Calculated properties

Task: estimate the HSE06 on r2SCAN+rVV10 geometries result for a free-standing brookite TiO<sub>2</sub>(100) slab with 6 cation layers (hkl in the 9.2 × 5.4 × 5.1 Å cell setting, 3 HF/28 Å² adsorbed on each face) (remark: not checked against measurements; these methods wrongly put other TiO2 phases below rutile).
Answer: energy relative to bulk rutile (P42/mnm) and isolated HF at 0 K -340.9 meV per cation and bulk energy of the corresponding polymorph with respect to rutile (P42/mnm) -41.7 meV per cation